Computed values

| Crystal | Functional | Remark | E_seg relative to the same defect in bulk NiSi (negative = bound) [eV] |
|---|---|---|---|
| diffusion of the Ni self-interstitial along the (110) twin boundary in MnP-type NiSi | r2SCAN meta-GGA | not checked against measurements | -0.12 |